Compound	Case	Method	Remark	Result
a-In₂O₃	reaction In-O + H2S → In-SH + H-O of one molecule with one In-O bond, at one 2.36 Å bond picked for a low transition state, with the attacked In bonded to 6 O, and the leaving O to 4 In at angles of 93°, 93° and 134° to the bond	PBE0-D3(BJ) on r2SCAN+rVV10 geometries	a learned potential made the glass; the molecule falls apart with no barrier	theoretical gap of the cell at Γ (in the product) 2.38 eV
a-LaAlO₃	reaction La-O + H2 → La-H + H-O of one molecule with one La-O bond, at one 2.5 Å bond picked as typical, with the attacked La bonded to 8 O, and the leaving O to 1 Al and 3 La at angles of 92°, 98° and 104° to the bond	r2SCAN+rVV10	a learned potential made the glass	theoretical gap of the cell at Γ (before the molecule comes) 3.95 eV; theoretical gap of the cell at Γ (with the molecule beside it, before it reacts) 4.03 eV; theoretical gap of the cell at Γ (in the product) 4.01 eV